First-principles data

* Y4MgZnSe8 (F-43m): r2SCAN (remark: doubtful: it includes the strain energy of another functional's geometry) energy of mixing ΔE_mix (reference states: Y2ZnSe4 and Y2MgSe4, both in space group Fd-3m) 1.540 meV atom⁻¹